First-principles data

With HSE06, we obtain for a (001)-oriented surface of Fe4 P2 Sc1 (P42/mnm) (film thickness 5.3 Å) (remark: doubtful: it includes the strain energy of another functional's geometry) a surface energy of 1.50 J/m2.
Calculations on a (11-20)-oriented surface of Al1 Cu1 Zr1 (P-6m2) (film thickness 4.2 Å) with HSE06 (remark: doubtful: it includes the strain energy of another functional's geometry) yield a surface energy of 1.84 J/m2.
With HISS, we obtain for a (100)-oriented surface of Mo1 Ni8 (I4/mmm) (film thickness 3.7 Å) (remark: doubtful: it includes the strain energy of another functional's geometry) a surface energy of 0.87 J/m2.
Calculations on the (110) surface of MgTiZn2 (Fm-3m) (11.1 Å film) with HSE12 (remark: doubtful: it includes the strain energy of another functional's geometry) yield a surface energy of 1.21 J/m2.
With PBEsol, we obtain for a (11-20)-oriented surface of Ge4 Pd3 (R-3m) (film thickness 9.8 Å) a surface energy of 1.05 J/m2.
Calculations on a (10-10)-oriented surface of Au2 Cu1 Sc3 Zn3 (P-62m) (film thickness 6.1 Å) with r²SCAN yield a surface energy of 1.57 J/m2.
Calculations on the (010) surface of BiAsS3 (Pnma) (3.8 Å film) with HISS (remark: doubtful: it includes the strain energy of another functional's geometry) yield a surface energy of -0.04 J/m2.
With r²SCAN, we obtain for a (10-11)-oriented surface of Ga2 Ir2 Ta2 Zr1 (R-3m) (film thickness 3.7 Å) a surface energy of 2.21 J/m2.
With PBEsol, we obtain for a (010)-oriented surface of Ir1 La2 Pd1 (Amm2) (film thickness 5.9 Å) a surface energy of 1.30 J/m2.
Calculations on a (110)-oriented surface of Ir1 Mn1 Ta1 Ti1 (F-43m) (film thickness 6.5 Å) with SevenNet-l3i5 (machine-learned potential) yield a surface energy of 1.65 J/m2.
Calculations on a (010)-oriented surface of Bi1 O8 Sb1 Sc2 (Cmmm) (film thickness 10.4 Å) with r²SCAN yield a surface energy of 0.78 J/m2.
With r²SCAN, we obtain for a (100)-oriented surface of Ca1 Ga2 Pd1 Pt1 (P4/nmm) (film thickness 4.1 Å) a surface energy of 1.08 J/m2.
With PBEsol, we obtain for a (101)-oriented surface of Mg3 Zr4 (I4/mmm) (film thickness 9.1 Å) a surface energy of 1.56 J/m2.
Calculations on the (11-20) surface of Nb4B2SnGe (P-6m2) (4.9 Å film) with PBEsol yield a surface energy of 2.66 J/m2.
Calculations on a (101)-oriented surface of Fe2 V3 (P4/mmm) (film thickness 11.2 Å) with r2SCAN+rVV10 (remark: doubtful: it includes the strain energy of another functional's geometry) yield a surface energy of 3.12 J/m2.
With r²SCAN, we obtain for a (010)-oriented surface of Ba1 Br1 H1 O1 (Pnma) (film thickness 8.6 Å) a surface energy of 0.31 J/m2.
Calculations on a (110)-oriented surface of Au1 Ir1 Ti4 (P4/mmm) (film thickness 8.6 Å) with r²SCAN yield a surface energy of 2.13 J/m2.
Calculations on a (11-20)-oriented surface of Al1 Cl1 Hg1 S1 (P3m1) (film thickness 9.1 Å) with MACE-MPA-0 (machine-learned potential) yield a surface energy of 0.16 J/m2.
With r²SCAN, we obtain for a (110)-oriented surface of C2 Cu1 Na1 (P4/mmm) (film thickness 7.9 Å) a surface energy of 0.23 J/m2.
Calculations on the (110) surface of Pd4P (I41/a) (7.2 Å film) with LDA (remark: doubtful: it includes the strain energy of another functional's geometry) yield a surface energy of 1.70 J/m2.
Calculations on a (110)-oriented surface of La5 P1 Se4 (I4/mmm) (film thickness 9.0 Å) with HSE06 (remark: doubtful: it includes the strain energy of another functional's geometry) yield a surface energy of 0.51 J/m2.
Calculations on a (110)-oriented surface of Fe2 Ti1 Zr1 (P4/mmm) (film thickness 10.7 Å) with PBEsol yield a surface energy of 2.34 J/m2.
Calculations on a (100)-oriented surface of In3 N2 P1 (Imm2) (film thickness 3.7 Å) with MACE-MPA-0 (machine-learned potential) yield a surface energy of 0.61 J/m2.
With HSE06, we obtain for a (100)-oriented surface of Se3 Sn1 (P21/m) (film thickness 16.8 Å) (remark: doubtful: it includes the strain energy of another functional's geometry) a surface energy of 0.09 J/m2.